Calculated properties

Crystal, Space group, Case, Method, Remark, Result, measured
S5SeW2Zr, "Cm, monoclinic", -, HSE12, -, calculated band gap 0.0 eV, -
La2S2Se, "Immm, orthorhombic", -, PBEsol, -, long-wavelength refractive index (mean over directions) 2.429, -
calcium cobalt silicide (CaCo2Si2), "I4/mmm, tetragonal", keeping the CaAg2Si2 lattice, r2SCAN, -, "resistivity times mean free path, ρλ (mean over directions) 14.19 10⁻¹⁶ Ω m²; resistivity times mean free path, ρλ (in the basal plane) 12.14 10⁻¹⁶ Ω m²; resistivity times mean free path, ρλ (along c) 21.41 10⁻¹⁶ Ω m²", -
ordered In0.5Al0.5P, "P3m1, trigonal", -2.25% uniaxial strain parallel to [0001], GW (G0W0 from r²SCAN), -, calculated band gap 2.4 eV, "In0.5Al0.5P (alloy, F-43m): smallest direct gap = 2.61 eV (film, 6e+17 carriers per cm³, p-type cladding layer in laser structure, photoreflectance)"
thallium magnesium aluminum chloride (TlMgAlCl6), "P312, trigonal", -, PET-OMat-S (machine-learned potential), -, volume 28 Å³ per atom, -
I6LuSb, "C2, monoclinic", -1% (001) biaxial strain, r²SCAN+D3(BJ), -, volume 41 Å³ per atom, -
titanium hafnium tantalum germanide (TiHfTaGe6), "P2, monoclinic", -, N12, -, calculated band gap 0.0 eV, -
calcium lutetium gallium silicide (CaLuGaSi), "Amm2, orthorhombic", -, PBEsol, doubtful, mean Fermi velocity 3.109 10⁵ m/s, -